First-principles data

ScBiO3 (space group #62) was studied in r²SCAN, where its shear modulus equals 48 GPa and its Young's modulus equals 122 GPa.
the HfY2GeN2(20-21) surface (space group #194) was studied in r²SCAN, where its surface energy equals 1.31 J/m².
Within r²SCAN+rVV10, DyMoO4Br (space group P-1) is found to have a shear modulus of 26 GPa and a Young's modulus of 69 GPa.
Sn14Ti4RhBiO40 (space group #1) was studied in r²SCANh, where its volume equals 11.7 Å³ per atom.
GaRhBa2 (space group #160) was studied in r²SCAN+rVV10 (remark: the magnetic order is undecided), where its largest atomic moment equals 0.03 μB, its magnetisation equals 0.03 T and its size of the spin polarisation at Fermi level equals 7 %.
In4Si3P3N13 (space group #218) was studied in HSE, where its computed band gap equals 3.15 eV.
Within r²SCAN, the VMg2BiO6(130) surface (space group #63) is found to have an ionization potential of 5.80 eV.
Within HSEsol, In23HgBeAg7As16Se16 (space group #1) is found to have a volume of 27.2 Å³ per atom.
chalcopyrite BeGeP2 was studied in r²SCAN, where its shear modulus equals 71 GPa and its Young's modulus equals 169 GPa.
Within r²SCAN, the ZnPd2Si(10-1) surface (space group #4) is found to have a work function of 4.75 eV.
LiInHfZrS6 (space group C2) was studied in HSE, where its computed band gap equals 2.04 eV.
the PdMgCa(101) surface (space group #62) was studied in r²SCAN, where its work function equals 2.92 eV.
Ti23NiCa8Sr16O72 (space group #123) was studied in r²SCAN, where its density equals 4.77 g/cm³, its energy above competing phases equals 27 meV/atom and its cohesive energy equals 6.37 eV/atom.
the YI2(10-13) surface (space group #164) was studied in r²SCAN+rVV10, where its surface energy equals 0.29 J/m².
Rh4In3Li2NaF24 (space group #148) was studied in r²SCAN, where its energy of formation equals -2.39 eV per atom.
Within HSE, Fe2Ca2N3 (space group #12) is found to have a computed least direct gap of 1.59 eV.
beta-InSe was studied in HSE06 with spin-orbit coupling, where its excess of the least direct gap over the band gap by HSE06 with spin-orbit coupling equals 0.00 eV and its narrowing of HSE06's band gap by spin-orbit coupling equals 0.03 eV.
Within r²SCAN+rVV10, Lu2NaCsTe4 (space group #194) is found to have a shear modulus of 21 GPa and a Young's modulus of 53 GPa.
the Pt3Th(0001) surface (space group #194) was studied in RPBE (remark: on (0001), nearest to Pt), where its barrier to splitting adsorbed O2 in RPBE equals 0.22 eV and its energy of O2's fragments side by side in RPBE equals -3.05 eV.
Within HSE, LiMn11Ge11O32(SO4) (space group P1) is found to have an energy of formation of -1.79 eV per atom.
Within r²SCAN+rVV10, ordered In0.5Al0.5Sb (space group #26) is found to have a computed band gap of 0.87 eV.
Within r²SCAN+rVV10, AlKSi3CS6 (space group #160) is found to have a bulk modulus of 74 GPa.
BePb26S27 (space group #156) was studied in r²SCAN+rVV10, where its volume equals 26.2 Å³ per atom.
Pt2Ir6B8I (space group #12) was studied in r²SCAN, where its energy of formation equals -0.19 eV per atom.